Calculated properties

r²SCAN run on (110) B1 SrO surface, d_slab = 3.6 Å (remark: doubtful: it includes the strain energy of another functional's geometry) finished: surface energy per unit area = 1.06 J/m²
PBE+D3 run on CdZnSeTe in R3m, (11-20) surface, 8.8 Å film (remark: doubtful: it includes the strain energy of another functional's geometry) finished: surface energy per unit area = 0.42 J/m²
GGA-PBEsol run on (0001) hexagonal Na3P surface in P63/mmc, d_slab = 13.2 Å finished: surface energy per unit area = 0.35 J/m²
GGA-PBEsol run on (110) ordered Cs0.5K0.5F surface in P4/mmm, d_slab = 5.7 Å finished: surface energy per unit area = 0.11 J/m²